First-principles data

At the GGA-PBEsol level, an N vacancy in a stack of monoclinic HfO2(010) between TiN(001) electrodes with 3.7 more O per nm² (in the electrode's outer plane at interface 1, at a site bonded to 5 Ti, 9.4×10¹³ per cm²) (remark: one site in one model; not checked against measurements) shows an E_f at the electrode's EF (N2 molecule reference) of 2.39 eV.